First-principles data

* Pt2Se3(0001) surface (#166): vdW-DF-cx specific surface energy 0.27 J m-2
* pyrite-type GeN2(100) surface: r2SCAN+rVV10 specific surface energy 2.20 J m-2
* InHf4N3 (P63/mmc), (0001) surface: RPBE RPBE adsorption energy of H -1.18 eV, DFT-RPBE OH adsorption energy -2.02 eV, RPBE-calculated ΔE_ads(H) − ΔE_ads(OH) 0.84 eV
* TaPtTe5 (Cmcm): r2SCAN+rVV10 heat of formation -0.39 eV/atom
* Mg6Cd2O (#225): r2SCAN+rVV10 bulk modulus B0 57 GPa
* Sr7CoMn4Sb4O24 (#1): DFT-HSE06 calculated density 5.93 g/cm3, decomposition energy (negative if stable) 45 meV/atom
* half-Heusler MgNiSb (#216): DFT-r2SCAN magnetization M 0.00 μB/atom
* Ca3LaPd4 (#123): DFT-r2SCAN atomic volume 22.4 Å³/atom
* HfZrO4 (P-4m2), (001) surface: DFT-r2SCAN specific surface energy 1.39 J m-2
* Ba2Bi2O5 (#14), neutral V_Bi: DFT-r2SCAN change in total cell magnetization due to one vacancy 1 μB
* Sn16O31Se (Fmm2), (001) surface: DFT-r2SCAN specific surface energy 1.07 J m-2
* AgCdAlS3 (#8): r2SCAN+rVV10 bulk modulus B0 68 GPa